Calculated properties

HSE06+D3(BJ) run on ZrSHCl (R3m) (remark: without LO-TO splitting) finished: maximum zone-center phonon frequency (no LO-TO splitting) = 1423 cm^-1
PET-OMat-S (machine-learned potential) run on MgBeZn₂S₄ (P3m1) (remark: without LO-TO splitting) finished: maximum zone-center phonon frequency (no LO-TO splitting) = 571 cm^-1
DFT (PBEsol) run on SrMnGe (P4/nmm) (remark: without LO-TO splitting) finished: maximum zone-center phonon frequency (no LO-TO splitting) = 280 cm^-1
PET-MAD-S 1.6 (machine-learned potential) run on SrPtF (R-3m) (remark: without LO-TO splitting) finished: maximum zone-center phonon frequency (no LO-TO splitting) = 290 cm^-1
DFT-LDA run on Ga₄AlP₄As (I-4m2) (remark: without LO-TO splitting) finished: maximum zone-center phonon frequency (no LO-TO splitting) = 456 cm^-1
r2SCAN meta-GGA run on Ag₅Sn (P-62m), biaxially strained by +2% in the (0001) plane (remark: without LO-TO splitting) finished: maximum zone-center phonon frequency (no LO-TO splitting) = 155 cm^-1
PET-OMat-S+D3(BJ) (machine-learned potential) run on KNaPb₂Br₆ (R3) (remark: without LO-TO splitting) finished: maximum zone-center phonon frequency (no LO-TO splitting) = 146 cm^-1
SevenNet-l3i5 (machine-learned potential) run on K₄OBrI (I4mm) (remark: without LO-TO splitting) finished: maximum zone-center phonon frequency (no LO-TO splitting) = 257 cm^-1
DFT (PBEsol) run on SrZrAu₂ (P4/mmm) (remark: without LO-TO splitting) finished: maximum zone-center phonon frequency (no LO-TO splitting) = 157 cm^-1
HSE06 hybrid DFT run on CaB₂TiO₆ (R-3c), in the CaB₂HfO₆ lattice (remark: without LO-TO splitting) finished: maximum zone-center phonon frequency (no LO-TO splitting) = 1201 cm^-1
DFT (PBEsol) run on Na₂CaGeCl₆ (R3), at a pressure of 0.5 GPa (remark: without LO-TO splitting) finished: maximum zone-center phonon frequency (no LO-TO splitting) = 244 cm^-1
r2SCAN meta-GGA run on Ba₃MoO₆ (C2/m), biaxially strained by -0.75% in the (001) plane (remark: without LO-TO splitting) finished: maximum zone-center phonon frequency (no LO-TO splitting) = 762 cm^-1